Calculated properties

formula  case  functional  d(Ag–H) [Å]
gaseous AgH⁻  doublet, anion of: silver monohydride  ωB97X-D3(BJ)  1.713